Calculated properties

hexagonal La2O3 (space group P-3m1), Hf migration by the interstitial mechanism, path: the lowest for long-range travel within one plane, charge +4; HSE06 hybrid DFT (remark: not checked against measurements); lowest principal value of the saddle's elastic dipole less the ground state's orientation average (positive if it expands the crystal) -0.6 eV; middle principal value of the saddle's elastic dipole less the ground state's orientation average (positive if it expands the crystal) 6.7 eV; highest principal value of the saddle's elastic dipole less the ground state's orientation average (positive if it expands the crystal) 9.2 eV
monoclinic zirconium dioxide (space group P21/c), diffusion of the Ti_Zr-V_Zr complex, path: the lowest for long-range travel along one line, charge -4; DFT (PBEsol) (remark: a rival form or path lies close; not checked against measurements); lowest principal value of the saddle's elastic dipole less the ground state's orientation average (positive if it expands the crystal) -5.1 eV; middle principal value of the saddle's elastic dipole less the ground state's orientation average (positive if it expands the crystal) 7.0 eV; highest principal value of the saddle's elastic dipole less the ground state's orientation average (positive if it expands the crystal) 8.9 eV
α-titanium (space group P63/mmc), diffusion of the Au_Ti-V_Ti complex, path: the lowest for long-range travel within one plane; DFT (PBEsol) (remark: a rival form or path lies close; this method missed its lab check); lowest principal value of the saddle's elastic dipole less the ground state's orientation average (positive if it expands the crystal) -3.9 eV; middle principal value of the saddle's elastic dipole less the ground state's orientation average (positive if it expands the crystal) -1.6 eV; highest principal value of the saddle's elastic dipole less the ground state's orientation average (positive if it expands the crystal) 7.4 eV
alpha-aluminum oxide, diffusion of the Y_Al-V_Al complex, path: the lowest for long-range travel, charge -3; DFT (PBEsol) (remark: a rival form or path lies close; not checked against measurements); lowest principal value of the saddle's elastic dipole less the ground state's orientation average (positive if it expands the crystal) -11.9 eV; middle principal value of the saddle's elastic dipole less the ground state's orientation average (positive if it expands the crystal) 10.2 eV; highest principal value of the saddle's elastic dipole less the ground state's orientation average (positive if it expands the crystal) 25.7 eV
4H-silicon carbide, interstitial P diffusion, path: the lowest for long-range travel within one plane, charge -1; DD-r²SCAN (remark: a rival form or path lies close; not checked against measurements); lowest principal value of the saddle's elastic dipole less the ground state's orientation average (positive if it expands the crystal) -17.4 eV; middle principal value of the saddle's elastic dipole less the ground state's orientation average (positive if it expands the crystal) -6.2 eV; highest principal value of the saddle's elastic dipole less the ground state's orientation average (positive if it expands the crystal) 6.8 eV
monoclinic hafnia (space group P21/c), interstitial Sn diffusion, path: the lowest for long-range travel along one line, charge 0; DFT (PBEsol) (remark: not checked against measurements); lowest principal value of the saddle's elastic dipole less the ground state's orientation average (positive if it expands the crystal) 2.5 eV; middle principal value of the saddle's elastic dipole less the ground state's orientation average (positive if it expands the crystal) 12.8 eV; highest principal value of the saddle's elastic dipole less the ground state's orientation average (positive if it expands the crystal) 20.9 eV
wurtzite AlN (space group P63mc), S migration by the interstitial mechanism, path: the lowest for long-range travel within one plane, charge -2; HSE06 hybrid DFT (remark: depends on the cell's size; a rival form or path lies close; not checked against measurements); lowest principal value of the saddle's elastic dipole less the ground state's orientation average (positive if it expands the crystal) -3.2 eV; middle principal value of the saddle's elastic dipole less the ground state's orientation average (positive if it expands the crystal) 2.8 eV; highest principal value of the saddle's elastic dipole less the ground state's orientation average (positive if it expands the crystal) 21.9 eV
delta-titanium mononitride, interstitial C diffusion, path: the lowest for long-range travel; RPBE (remark: not checked against measurements); lowest principal value of the saddle's elastic dipole less the ground state's orientation average (positive if it expands the crystal) -13.3 eV; middle principal value of the saddle's elastic dipole less the ground state's orientation average (positive if it expands the crystal) -2.5 eV; highest principal value of the saddle's elastic dipole less the ground state's orientation average (positive if it expands the crystal) 8.5 eV
C54 titanium disilicide (space group Fddd), interstitial O diffusion, path: the lowest for long-range travel along one line; RPBE (remark: a rival form or path lies close; not checked against measurements); lowest principal value of the saddle's elastic dipole less the ground state's orientation average (positive if it expands the crystal) -8.6 eV; middle principal value of the saddle's elastic dipole less the ground state's orientation average (positive if it expands the crystal) 2.1 eV; highest principal value of the saddle's elastic dipole less the ground state's orientation average (positive if it expands the crystal) 8.4 eV
body-centered cubic molybdenum, diffusion of the Ru_Mo-V_Mo complex, path: the lowest for long-range travel; RPBE (remark: a rival form or path lies close; the same calculation in PBEsol missed its lab check); lowest principal value of the saddle's elastic dipole less the ground state's orientation average (positive if it expands the crystal) -3.5 eV; middle principal value of the saddle's elastic dipole less the ground state's orientation average (positive if it expands the crystal) 1.6 eV; highest principal value of the saddle's elastic dipole less the ground state's orientation average (positive if it expands the crystal) 2.0 eV
beta-Si3N4 (space group P63/m), Ar migration by the interstitial mechanism, path: the lowest for long-range travel along one line, charge 0; HSE06 hybrid DFT (remark: not checked against measurements); lowest principal value of the saddle's elastic dipole less the ground state's orientation average (positive if it expands the crystal) -0.8 eV; middle principal value of the saddle's elastic dipole less the ground state's orientation average (positive if it expands the crystal) 0.2 eV; highest principal value of the saddle's elastic dipole less the ground state's orientation average (positive if it expands the crystal) 0.2 eV
monoclinic gallium(III) oxide, interstitial N diffusion, path: the lowest for long-range travel along one line, charge +3; r2SCAN meta-GGA (remark: a rival form or path lies close; not checked against measurements); lowest principal value of the saddle's elastic dipole less the ground state's orientation average (positive if it expands the crystal) -3.5 eV; middle principal value of the saddle's elastic dipole less the ground state's orientation average (positive if it expands the crystal) -2.5 eV; highest principal value of the saddle's elastic dipole less the ground state's orientation average (positive if it expands the crystal) 6.4 eV
wurtzite zinc(II) oxide, interstitial Be diffusion, path: the lowest for long-range travel within one plane, charge +2; r2SCAN meta-GGA (remark: not checked against measurements); lowest principal value of the saddle's elastic dipole less the ground state's orientation average (positive if it expands the crystal) -6.2 eV; middle principal value of the saddle's elastic dipole less the ground state's orientation average (positive if it expands the crystal) -1.4 eV; highest principal value of the saddle's elastic dipole less the ground state's orientation average (positive if it expands the crystal) -0.1 eV
zinc-blende SiGe (space group F-43m), Li migration by the interstitial mechanism, an ordered alloy, path: the lowest for long-range travel, charge +1; HSE06 hybrid DFT (remark: a rival form or path lies close; not checked against measurements); lowest principal value of the saddle's elastic dipole less the ground state's orientation average (positive if it expands the crystal) -0.5 eV; middle principal value of the saddle's elastic dipole less the ground state's orientation average (positive if it expands the crystal) 2.5 eV; highest principal value of the saddle's elastic dipole less the ground state's orientation average (positive if it expands the crystal) 2.5 eV
diamond cubic Si (space group Fd-3m), Ar migration by the interstitial mechanism, path: the lowest for long-range travel, charge 0; DFT (PBEsol) (remark: a rival form or path lies close; the same calculation in r2SCAN missed its lab check); lowest principal value of the saddle's elastic dipole less the ground state's orientation average (positive if it expands the crystal) -13.9 eV; middle principal value of the saddle's elastic dipole less the ground state's orientation average (positive if it expands the crystal) 6.5 eV; highest principal value of the saddle's elastic dipole less the ground state's orientation average (positive if it expands the crystal) 6.5 eV
wurtzite GaN (space group P63mc), B migration by the interstitial mechanism, path: the lowest for long-range travel within one plane, charge +1; r2SCAN meta-GGA (remark: a rival form or path lies close; not checked against measurements); lowest principal value of the saddle's elastic dipole less the ground state's orientation average (positive if it expands the crystal) -18.3 eV; middle principal value of the saddle's elastic dipole less the ground state's orientation average (positive if it expands the crystal) -6.1 eV; highest principal value of the saddle's elastic dipole less the ground state's orientation average (positive if it expands the crystal) 6.3 eV